Simulation summary

[r2SCAN] silicon carbide (space group Amm2), (0 1 0)-oriented surface, film 9.4 angstroms in thickness: surface energy = 2.56 J/m2; vs experiment: SiC (hexagonal, P63mc): mean surface energy 3 J/m²
[MACE-MPA-0 (machine-learned potential)] W2Ti2C3 (space group C2/m), (0 0 1)-oriented surface, film 10.3 angstroms in thickness: surface energy = 2.78 J/m2
[r2SCAN] orthorhombic iridium monosilicide, (1 1 0)-oriented surface, film 5.6 angstroms in thickness: surface energy = 2.27 J/m2
[LDA] BiBaLi (space group P4/nmm), (1 0 0)-oriented surface, film 14.9 angstroms in thickness (remark: doubtful: it includes the strain energy of another functional's geometry): surface energy = 0.66 J/m2
[PET-OMat-S (machine-learned potential)] Ga5Cu2Ba (space group Immm), (0 1 0)-oriented surface, film 7.1 angstroms in thickness: surface energy = 0.77 J/m2
[PET-OMat-S (machine-learned potential)] Y4Sc3 (space group I4/mmm), (101) surface, 6.8 Å film: surface energy = 0.95 J/m2
[HSE06] Pd7ZrAs2 (space group I4/mmm), (1 0 0)-oriented surface, film 6.1 angstroms in thickness (remark: doubtful: it includes the strain energy of another functional's geometry): surface energy = 1.25 J/m2
[PBEsol] CuRu4Nb3 (space group I4/mmm), (1 0 0)-oriented surface, film 11.0 angstroms in thickness: surface energy = 2.58 J/m2
[r2SCAN+D3(BJ)-ATM] Ra2AsI (space group R-3m), (11-20)-oriented surface, film 9.8 angstroms in thickness: surface energy = 0.57 J/m2
[PET-MAD-S 1.6 (machine-learned potential)] HgNaRb2F6 (space group I4/m), (1 0 0)-oriented surface, film 9.2 angstroms in thickness: surface energy = 0.43 J/m2
[PBEsol] LiSnAs (space group R-3m), (10-11) surface, 14.4 Å film: surface energy = 0.40 J/m2
[r2SCAN+D3(BJ)] AgTi2 (space group I4/mmm), (1 0 0)-oriented surface, film 5.8 angstroms in thickness: surface energy = 2.31 J/m2
[LDA] VCaGe3 (space group P63/mmc), (10-10)-oriented surface, film 15.9 angstroms in thickness (remark: doubtful: it includes the strain energy of another functional's geometry): surface energy = 1.16 J/m2
[PBEsol] Sn2Nb2ZrHf (space group I4mm), (1 0 0)-oriented surface, film 4.0 angstroms in thickness: surface energy = 2.03 J/m2
[TM] Ni2TiSi6 (space group P-3m1), (10-10)-oriented surface, film 12.8 angstroms in thickness (remark: doubtful: it includes the strain energy of another functional's geometry): surface energy = 1.75 J/m2
[EAM (force field)] Mo5Ta2 (space group R-3m), (0001)-oriented surface, film 6.4 angstroms in thickness: surface energy = 2.56 J/m2